First-principles data

CrCo5Al6 in Cmmm by r2SCAN => chromium 3d density of states at the Fermi energy per eV per chromium atom 0.26, cobalt 3d density of states at the Fermi energy per eV per cobalt atom 0.30, aluminum 3p density of states at the Fermi energy per eV per aluminum atom 0.094
SrV2O6 in C2/c, #15 by r2SCAN => V_zz(Sr) 2.64 ×10²¹ V/m², electric field gradient asymmetry η at the strontium nucleus 0.53, magnitude of the Sr quadrupole coupling constant 19.5 MHz, highest pure quadrupole resonance frequency of strontium 3.17 MHz, V_zz(V) -3.15 ×10²¹ V/m², electric field gradient asymmetry η at the vanadium nucleus 0.61
HoNiAl4 in Cmcm, #63 by r2SCAN => mean Bader atomic volume of holmium 16.7 Å3, mean Bader atomic volume of nickel 27.6 Å3, mean Bader atomic volume of aluminum 14.2 Å3
ThScCBi in P4/nmm, #129 by HSE06 => calculated energy gap including spin-orbit interaction 0.00 eV
Ti5C3As2 in R-3m by r2SCAN => B_0 194 GPa
W6Mo in R-3, #148 by r2SCAN => density of states at the Fermi level 0.40 per eV per atom
Pt8GeSi2 in C2/m, #12 by r2SCAN => ΔH_f -0.52 eV/atom
Mn5Sb in Cmmm, #65 by r2SCAN => NN Mn–Mn separation 2.67 Å, first-neighbor distance r(Mn–Sb) 2.84 Å
CaLa2MgN in P4/mmm, #123 by r2SCAN+rVV10 => magnitude of the La quadrupole coupling constant 149 MHz, highest pure quadrupole resonance frequency of lanthanum 31.6 MHz, V_zz(Mg) 0.37 ×10²¹ V/m², electric field gradient asymmetry η at the magnesium nucleus 0.00, magnitude of the Mg quadrupole coupling constant 1.80 MHz, highest pure quadrupole resonance frequency of magnesium 0.539 MHz
BaEu2F8 in C2/m, #12 by r2SCAN => ΔH_f -4.07 eV/atom
GaBi in Cmcm by r2SCAN+rVV10 => calculated energy band gap 0.00 eV
VFe3 in Fm-3m by r2SCAN (remark: metallic, and in good metals electrons carry most of the heat) => B/G 1.73, longitudinal sound velocity 6.03 km/s, transverse wave speed c_T 3.44 km/s, mean sound velocity v_m 3.83 km/s, Debye temperature 496 K, lower limit of lattice thermal conductivity 1.4 W/mK
C10H5BrO3 in P-1, #2 by r2SCAN+rVV10 shifted to the HSE06 gap => direct absorption onset at α = 1 μm⁻¹ 3.57 eV, calculated absorption onset relative to the band gap 0.06 eV, direct absorption onset at α = 10 μm⁻¹ 3.62 eV, α_direct at λ = 589 nm 0.00 per μm, ideal solar cell efficiency η (thickness L = 0.5 μm, direct absorption) 1.0 %
LaMgAl4 in P6/mmm by r2SCAN => real part of the dielectric function at 633 nm -11, optical dielectric constant (imaginary part, 633 nm) 25
V3Mo2Rh in P4/mmm, #123 by r2SCAN => mean Bader atomic volume of vanadium 10.4 Å3, mean Bader atomic volume of molybdenum 17.3 Å3, mean Bader atomic volume of rhodium 18.7 Å3
K3Ce3US8 in R-3m, #166 by r2SCAN+rVV10 => atomic volume 29.5 Å^3/atom